Simulation summary

With r2SCAN+rVV10, we obtain for one Ta atom on substrate-free monolayer 1H-WSe2 with a W-centred vacancy including three of its first-shell Se atoms (cut from the top face) (remark: this method missed its lab check) a binding energy (at its deepest site, against the free atom, positive if bound) of 9.51 eV, an energy relative to the free atom (at the transition state for passing through) of -8.95 eV, an energy relative to bulk Ta (at its deepest site) of -1.21 eV, an energy relative to bulk Ta (at the transition state for passing through) of -0.65 eV, an energy relative to an adatom on the pristine sheet (at its deepest site) of -7.53 eV and an energy relative to an adatom on the pristine sheet (at the transition state for passing through) of -6.96 eV.

With r2SCAN+rVV10, we obtain for single Y atom on free-standing graphene with a six-atom vacancy (one ring removed) whose 6 edge atoms are substituted by N (remark: this method missed its lab check) a binding energy (at its deepest site, against the free atom, positive if bound) of 8.85 eV, an energy relative to bulk Y (at its deepest site) of -4.51 eV and an energy relative to an adatom on the pristine sheet (at its deepest site) of -7.10 eV.

With HSE06+rVV10 on r2SCAN+rVV10 geometries, we obtain for lone palladium atom on a free-standing one-layer 1H-MoS2 membrane with one vacant S column (two S atoms missing) (remark: the same calculation in r2SCAN+rVV10 missed its lab check) a binding energy (at its deepest site, against the free atom, positive if bound) of 3.93 eV, an energy relative to the free atom (at the transition state for passing through) of -0.10 eV, an energy relative to an adatom on the pristine sheet (at its deepest site) of -1.78 eV and an energy relative to an adatom on the pristine sheet (at the transition state for passing through) of 2.06 eV.

With rev-vdW-DF2 on r2SCAN+rVV10 geometries, we obtain for Ir adatom on a free-standing GaSe monolayer containing a single top-layer Se vacancy (remark: the same calculation in r2SCAN+rVV10 missed its lab check) a binding energy (at its deepest site, against the free atom, positive if bound) of 7.75 eV, an energy relative to the free atom (at the transition state for passing through) of -2.10 eV, an energy relative to an adatom on the pristine sheet (at its deepest site) of -5.87 eV and an energy relative to an adatom on the pristine sheet (at the transition state for passing through) of -0.23 eV.

With HSE06+rVV10 on r2SCAN+rVV10 geometries, we obtain for one Ag atom on free-standing graphene with a trivacancy (remark: the same calculation in r2SCAN+rVV10 missed its lab check) a binding energy (at its deepest site, against the free atom, positive if bound) of 3.24 eV, an energy relative to the free atom (at the transition state for passing through) of -2.11 eV, an energy relative to an adatom on the pristine sheet (at its deepest site) of -3.07 eV and an energy relative to an adatom on the pristine sheet (at the transition state for passing through) of -1.94 eV.

With HSE06+rVV10 on r2SCAN+rVV10 geometries, we obtain for Ti single atom + 21.8° 5/7 tilt GB (N-N bonds) in free-standing h-BN monolayer (remark: the same calculation in r2SCAN+rVV10 missed its lab check) a binding energy (at its deepest site, against the free atom, positive if bound) of 2.96 eV and an energy relative to an adatom on the pristine sheet (at its deepest site) of -2.27 eV.

Calculations on the Al-Mn pair (Al on Cu's site and Mn on Cu's site) in Cu (space group Fm-3m) (108-site supercell, 3.56 Å apart, on lattice sites 3.57 Å apart, sharing 4 host neighbours) with PBEsol on rescaled r2SCAN geometries (remark: the same calculation in r2SCAN missed its lab check on indium's pairs in Cu and Ag) yield a binding energy (positive if they attract) of 0.020 eV.

Calculations on single V atom on defective monolayer h-BN (free-standing, 4-atom vacancy: one B and its three first neighbours) with r2SCAN+rVV10 (remark: this method missed its lab check) yield a binding energy (at its deepest site, against the free atom, positive if bound) of 2.69 eV, an energy relative to bulk V (at its deepest site) of 2.22 eV and an energy relative to an adatom on the pristine sheet (at its deepest site) of -2.02 eV.